Q: What does a mean-field microkinetic model on rev-vdW-DF2 (worse than guessing on published processes) give for thermal ALD of Ir on Ir(111) from Ir(acac)3, then AlH3(N(CH3)3) (doses: 10 Pa for 2 s then 100 Pa for 10 s, with 5 s purges, acac: acetylacetonate) (remark: this model missed its lab check; the model has no sink for the precursor's carbon, so any that stays limits growth; no growth of Ir, with solid C favoured; that may be false, as this functional puts deposition too far uphill)?
A: The net growth per cycle of iridium at a deposition temperature of 100 °C is 0.00 atoms/nm².